{"compound": "HfO2 (hafnium oxide)", "space_group": "#29", "system": "complex of a N-on-O substitution and a Ta-on-Hf substitution, charge +2, at a 3-fold site of O, C1 symmetry, atom: the defect's N, with 1 O, 1 Ta and 2 Hf as neighbours", "method": "DFT (r2SCAN)", "highest local vibrational mode (LVM) frequency with only this atom allowed to move [cm-1]": 689, "Einstein-oscillator wavenumber ν̃_E for one atom vibrating along its second-stiffest axis in an otherwise rigid lattice [cm-1]": 531, "lowest principal Einstein frequency of the atom with the rest of the lattice held fixed [cm-1]": 452}